DFT results

According to r2SCAN meta-GGA, the asymmetric 27.8° grain boundary (2 -8 7)/(-10 4 1) (Σ13) in L12 Ni3Si (remark: may depend on the cell's size) has an excess volume per unit interface area of 0.21 Å, a nearest-neighbor Si-Si distance (shortest) of 2.59 Å, a closest Si-Ni approach of 2.18 Å and a nearest-neighbor Ni-Ni distance (shortest) of 2.29 Å. According to r2SCAN meta-GGA, the asymmetric tilt GB with tilt axis [110], misorientation angle 45.0° and boundary planes (-2 2 7) and (-5 5 3) in CsCl-type NiAl has an excess volume per unit interface area of 0.35 Å, a nearest-neighbor Al-Al distance (shortest) of 2.58 Å, a closest Al-Ni approach of 2.26 Å and a nearest-neighbor Ni-Ni distance (shortest) of 2.34 Å. According to r2SCAN meta-GGA, the antiphase boundary on (1 1 0) with displacement vector 1/2[1 -1 0] in L12 Al3Sc has an excess volume per unit interface area of 0.19 Å, a nearest-neighbor Al-Al distance (shortest) of 2.88 Å, a closest Al-Sc approach of 2.84 Å and a nearest-neighbor Sc-Sc distance (shortest) of 3.18 Å. According to r2SCAN meta-GGA, the planar fault with fault vector ≈ [0.59 -0.59 0.59] obtained by relaxing the 1/2[1 -1 1](1 2 1) APB in CsCl-type RuAl (remark: it slid to another displacement vector as it relaxed) has an excess volume per unit interface area of 0.10 Å, a nearest-neighbor Al-Al distance (shortest) of 2.61 Å, a closest Al-Ru approach of 2.49 Å and a nearest-neighbor Ru-Ru distance (shortest) of 2.50 Å. At the r2SCAN meta-GGA level, the asymmetric 48.9° grain boundary (1 -4 0)/(-10 -2 7) (Σ51) in CsCl-type OsAl (remark: a lower structure may exist) shows an excess volume per unit interface area of 0.44 Å, a nearest-neighbor Al-Al distance (shortest) of 2.53 Å, a closest Al-Os approach of 2.38 Å and a nearest-neighbor Os-Os distance (shortest) of 2.59 Å. At the r2SCAN meta-GGA level, the complex stacking fault on (1 1 1) with displacement vector 1/6[1 1 -2] in L12 Al3Lu shows an excess volume per unit interface area of 0.23 Å, a nearest-neighbor Al-Al distance (shortest) of 2.84 Å, a closest Al-Lu approach of 2.89 Å and a nearest-neighbor Lu-Lu distance (shortest) of 3.23 Å. At the r2SCAN meta-GGA level, an fcc Ir bicrystal boundary of asymmetric tilt type, 49.1° about [111], plane pair (0 1 -1)/(-4 5 -1) shows an excess volume per unit interface area of 0.34 Å and a nearest-neighbor Ir-Ir distance (shortest) of 2.49 Å. According to r2SCAN meta-GGA, an fcc Cu bicrystal boundary of asymmetric tilt type, 45.0° about [110], plane pair (-2 2 7)/(-5 5 3) (remark: a lower structure may exist; may depend on the cell's size) has an excess volume per unit interface area of 0.19 Å and a nearest-neighbor Cu-Cu distance (shortest) of 2.32 Å. At the r2SCAN meta-GGA level, the asymmetric 52.2° grain boundary (5 -11 3)/(-5 -9 7) (Σ31) in CsCl-type RhAl (remark: may depend on the cell's size) shows an excess volume per unit interface area of 0.45 Å, a nearest-neighbor Al-Al distance (shortest) of 2.61 Å, a closest Al-Rh approach of 2.36 Å and a nearest-neighbor Rh-Rh distance (shortest) of 2.64 Å. According to r2SCAN meta-GGA, the asymmetric 88° grain boundary (9 2 -1)/(-4 3 -19) in C11b WSi2 has an excess volume per unit interface area of 0.34 Å, a nearest-neighbor Si-Si distance (shortest) of 2.30 Å, a closest Si-W approach of 2.29 Å and a nearest-neighbor W-W distance (shortest) of 2.91 Å. At the r2SCAN meta-GGA level, the asymmetric 50.1° grain boundary (2 -3 0)/(-2 8 -7) (Σ39) in bcc Mo shows an excess volume per unit interface area of 0.25 Å and a nearest-neighbor Mo-Mo distance (shortest) of 2.40 Å. At the r2SCAN meta-GGA level, the planar fault with fault vector ≈ [0.34 -0.32 0.29] obtained by relaxing the 1/2[1 -1 1](1 2 1) APB in CsCl-type IrAl (remark: it slid to another displacement vector as it relaxed) shows an excess volume per unit interface area of 0.29 Å, a nearest-neighbor Al-Al distance (shortest) of 2.69 Å, a closest Al-Ir approach of 2.51 Å and a nearest-neighbor Ir-Ir distance (shortest) of 2.82 Å. According to r2SCAN meta-GGA, the asymmetric 19.1° tilt grain boundary about [111], (-1 5 -4)/(-1 2 -1) in fcc Rh has an excess volume per unit interface area of 0.33 Å and a nearest-neighbor Rh-Rh distance (shortest) of 2.39 Å. At the r2SCAN meta-GGA level, the asymmetric 83° grain boundary (0 1 -3)/(-5 6 7) in D022 Al3Ti shows an excess volume per unit interface area of 0.26 Å, a nearest-neighbor Al-Al distance (shortest) of 2.48 Å, a closest Al-Ti approach of 2.50 Å and a nearest-neighbor Ti-Ti distance (shortest) of 2.93 Å. According to r2SCAN meta-GGA, the asymmetric 21.8° tilt grain boundary about [0001], (5 -8 3 0)/(1 -1 0 0) in hcp Ru has an excess volume per unit interface area of 0.30 Å and a nearest-neighbor Ru-Ru distance (shortest) of 2.38 Å. According to r2SCAN meta-GGA, the asymmetric 42° grain boundary (1 0 0)/(3 2 0) in δ-Ni2Si (remark: may depend on the cell's size) has an excess volume per unit interface area of 0.32 Å, a nearest-neighbor Si-Si distance (shortest) of 2.59 Å, a closest Si-Ni approach of 2.12 Å and a nearest-neighbor Ni-Ni distance (shortest) of 2.37 Å. At the r2SCAN meta-GGA level, the asymmetric 61.9° grain boundary (1 -5 5)/(-7 -1 1) (Σ17) in L12 Al3Li shows an excess volume per unit interface area of 0.18 Å, a nearest-neighbor Li-Li distance (shortest) of 2.73 Å, a closest Li-Al approach of 2.65 Å and a nearest-neighbor Al-Al distance (shortest) of 2.67 Å. At the r2SCAN meta-GGA level, the asymmetric 61.9° grain boundary (1 -5 5)/(-7 -1 1) (Σ17) in fluorite AuAl2 shows an excess volume per unit interface area of 0.09 Å, a nearest-neighbor Al-Al distance (shortest) of 2.70 Å, a closest Al-Au approach of 2.52 Å and a nearest-neighbor Au-Au distance (shortest) of 2.81 Å. At the r2SCAN meta-GGA level, the asymmetric 44.4° grain boundary (1 -11 5)/(-1 -1 1) (Σ21) in fluorite PtAl2 shows an excess volume per unit interface area of -0.29 Å, a nearest-neighbor Al-Al distance (shortest) of 2.62 Å, a closest Al-Pt approach of 2.42 Å and a nearest-neighbor Pt-Pt distance (shortest) of 2.84 Å.